According to r2SCAN, trigonal Mg2CaAs2 (P-3m1) has a ΔEf of -1.1 eV per atom.
At the r2SCAN with independent particles and HSEsol's gap, at 2000 nm level, Ba4SbCl5 (Immm) (gap: own, wavelength: 2000, thickness: 500) shows a real part of the refractive index at 2000 nm (provided the direct gap exceeds the photon energy) of 2.03 and a double refraction at 2000 nm (if that is longer than the direct-gap wavelength) of 0.068.
According to r2SCAN+rVV10, tetragonal CoSe has a calculated Eg of 0.0 eV.
According to G0W0 from r2SCAN, sodalite-type Al6Ca4O13 has a calculated lowest direct G₀W₀ quasiparticle gap including SOC of 6.75 eV and a calculated difference between the direct and fundamental band gaps (G0W0+SOC) of 0.00 eV.
According to Boltzmann equation in the hybrid HSE06, arsenopyrite-type IrN2 has a ratio of coherences' conductivity κC to total lattice thermal conductivity at 300 K (Boltzmann equation, HSE06) of 0.05 %, a ratio of the largest to the smallest principal lattice thermal conductivity at 300 K calculated with the HSE06 hybrid functional of 1.22, a κL along the lowest-κL direction (HSE06, 300 K) of 163.54 W/m-K, a mean relative phonon linewidth at 300 K (HSE06) of 0.2 % and an average lattice thermal conductivity at 300 K from the Boltzmann transport equation (HSE06) of 180.65 W/m-K.
According to PBEsol+DMFT at 600 K, paramagnetic, with an assumed rate for phonons, cubic MnAcO3 (Pm-3m) (double counting: following, bands: pbesol, kelvin: 600) has a DMFT resistivity in the paramagnetic state at 600 K of 568 micro-ohm cm and a thermopower S (DMFT, PM phase, 600 K) of -1 uV/K.
At the r2SCAN, from the optical spectrum level, cubic V3Te (Pm-3n) (wavelength: 790, thickness: 10) shows an intraband plasma frequency of 3.78 eV.
According to an optimally tuned hybrid (PBE-based), Al2(CN2)3 (R-3c) has a calculated lowest direct band gap minus fundamental band gap from the optimally tuned hybrid of 0.02 eV, a tuned SR EXX fraction of 32.3 % and a spread Ω of the Wannier function used in the optimal tuning of 1.18 Å².
According to Eliashberg theory (on r2SCAN's linear response, with PBEsol's spin-orbit correction), Sc4TaN5 (Immm) has a r2SCAN superconducting coherence length in the clean limit, including any spin-orbit correction of 80 nm, an electron–phonon coupling constant times mean square phonon energy (r2SCAN, including any spin–orbit correction) of 922 meV² and a logarithmic average phonon frequency ω_log of 19.7 meV.
According to HSE06, monoclinic NaCaBe2B2O6F (Cc) has a calculated Eg^dir of 7.31 eV.
At the r2SCAN level, the (311) surface of ZnAl2S4 (Fd-3m) shows a specific surface energy of 0.7 J m-2.
At the HSE06 level, tetragonal Nb2Ba3O7 (I4/mmm) shows a volume of 15 Å^3/atom.